compound, symmetry, case, method, remark, result
Ca2NiCu, R3m, "(11-20) surface, 4.0 Å film", mBEEF, -, work function 3.27 eV
NbMo2VSe8, "P-6m2, no. 187", "neutral hydrogen interstitial (H_i), 36-atom cell, from the pure elements", rVV10, -, defect formation enthalpy ΔHf -0.02 eV
MoHfN2, "P312, no. 149", "vanadium incorporated on the molybdenum sublattice (site 3 of 3), 1 in 9", DFT-HSE06, -, average DOS within approximately ±0.4 eV of the Fermi level 0.248 states/eV per atom
AuCo2Zr2(100) surface, "P4/mbm, no. 127", 10.4 Å film, DFT-r2SCAN, -, work function 3.61 eV
HgZnTe2, P2, -, rev-vdW-DF2, -, calculated E_LUMO − E_HOMO 0.000 eV
NiPt2Co, -, "(100) surface slab, about 9 Å thick ({110} on the underlying tetragonal axes), with Sn for the outermost Pt", DFT-r2SCAN, -, average DOS within approximately ±0.2 eV of the Fermi level 0.687 states/eV per atom; spin polarization ratio near the Fermi energy -42.92 %; largest local magnetic moment (spin contribution) 2.194 μ_B
SnIr2U2, "P4/mbm, no. 127", "indium incorporated on the tin sublattice (In_Sn), 25% In", mBEEF, -, average DOS within approximately ±0.4 eV of the Fermi level 1.927 states/eV per atom; spin polarization ratio near the Fermi energy 61.35 %; largest local magnetic moment (spin contribution) 1.514 μ_B
InNi2O4, "I41/amd, no. 141", "manganese incorporated on the nickel sublattice (Mn_Ni), 1 in 8", DFT-HSE06, "doubtful: the cells may be in different spin or electronic states, so their differences needn't come from the stated change", substitution energy E_sub -3.89 eV